DFT results

Crystal	Symmetry	Functional	Result
AgCuCdGeSe4	I-4	r2SCAN+rVV10	volumetric mass density 5.74 g/cm3; signed distance to the hull of all other phases (positive above) 4 meV/atom
AlFe2Ni5(114)	I4/mmm	RPBE	E_ads of OH (RPBE) -0.36 eV; chlorine adsorption energy calculated with the RPBE functional -1.23 eV; RPBE-calculated ΔE_ads(Cl) − ΔE_ads(OH) -0.864 eV